Calculated properties

[r2SCAN+rVV10 with HSE06 band edges] Hf(101̄0) on an Y₂SiO₅(201̄) substrate (remark: this method failed a lab check: a barrier's change between two metals on one substrate): electron Schottky barrier = 1.47 eV, hole Schottky barrier = 5.09 eV
[r2SCAN+rVV10] SrCN₂(011̄2) on top of SrTiO₃(110): W_sep = 1.34 J/m², minimum interfacial distance = 2.21 Å, interface dipole potential step ΔV = -1.48 eV
[r2SCAN+rVV10 with HSE06 band edges] CdZnTe₂(100) [zincblende (110)] covered by AlSb(110), coincidence cell 2 (remark: not checked against measurements): ΔEv (AlSb relative to CdZnTe₂) = 0.29 eV, ΔEc (AlSb relative to CdZnTe₂) = 0.32 eV
[r2SCAN+rVV10] C2/c LuNbO4(110) on Pnna BiTaO4(100): W_sep = 1.42 J/m², minimum interfacial distance = 2.22 Å, interface dipole potential step ΔV = -0.66 eV